DFT results

Ni2CuAl (I-4m2), (100) surface plane, 5.3-Å-thick slab by DFT-r2SCAN => work function 4.64 eV
NbRuGe (P-6m2), (11-20) surface, 6.4 Å film by HSE12 => work function 4.46 eV
Nb2VC2 (C2/m), (001) surface, 5.5 Å film by r²SCAN+D3(BJ)-ATM+SOC => work function 3.26 eV
Fe5CoNi4 (P4/m), (110) surface, 7.9 Å film by DFT-PBEsol => work function 4.32 eV
Ca2Pd2Cu (Immm), (100) surface plane, 8.5-Å-thick slab by DFT-HSE06 => work function 3.04 eV
CaAgGe2 (Pnma), (001) surface plane, 11.1-Å-thick slab by DFT-r2SCAN => work function 3.94 eV
titanium monosilicide (Cmmm), (100) surface plane, 16.2-Å-thick slab by r²SCAN+rVV10 => work function 3.90 eV
TaSeTe (P3m1), two-dimensional (2D) nanosheet, 1 layer thick by r²SCAN+SOC (remark: doubtful) => work function 4.74 eV